Simulation summary

Crystal  Symmetry  System  Theory  Remark  Result
anatase (TiO₂)  -  Y_Ti, charge 0, spin 1/2, about C2v symmetry, nucleus: Ti with 6 O at 1.82 to 2.14 Å, 2.14 Å from the atom with the most spin, mean of 2 alike  DFT-HSE06  a lower, rearranged state exists  isotropic HFCC of titanium-47 2.76 MHz; ⁴⁷Ti anisotropic hyperfine coupling b (A∥ = a + 2b) -0.14 MHz; ⁴⁷Ti QCC 30.8 MHz; η 0.52; spin-up minus spin-down electron count in the atom's Voronoi cell -0.019 electrons; s-orbital spin population in the atom's PAW sphere -0.001 electrons
monoclinic ZrO2  P21/c  Ti on Zr's site next to interstitial O, charge +1, spin 1/2, about C1 symmetry, nucleus: Ti with 7 O at 1.87 to 2.35 Å, part of the defect, 2.98 Å from the atom with the most spin  PBEsol on HSE06 geometries  transition-metal guests' couplings missed their lab check  isotropic HFCC of titanium-47 0.38 MHz; ⁴⁷Ti anisotropic hyperfine coupling b (A∥ = a + 2b) 0.09 MHz
tetragonal SrTiO₃  -  Ag_Ti, charge -1, spin 1, about C1 symmetry, nucleus: Ti with 6 O at 1.88 to 2.04 Å, 3.94 Å from the atom with the most spin  PBEsol on HSE06 geometries  hardly checked against measurements for such a metal; some of the distortion may be the host's own  isotropic HFCC of titanium-47 -4.64 MHz; ⁴⁷Ti anisotropic hyperfine coupling b (A∥ = a + 2b) -1.25 MHz
4H-SiC  P63mc  Si on C's site next to Ti on Si's site, 4H polytype, charge +3, spin 1/2, on the quasi-cubic site of C and the quasi-cubic site of Si, about Cs symmetry, nucleus: Ti with 2 Si at 2.25 to 2.29 Å and 4 C at 2.33 to 2.63 Å, part of the defect and with the most spin  DD-PBE0 on HSE06 geometries  transition-metal guests' couplings missed their lab check; the ground state is unsure; much of the isotropic part may be the PAW potential's error; the orbital term is left out, and may be large  isotropic HFCC of titanium-47 14.6 MHz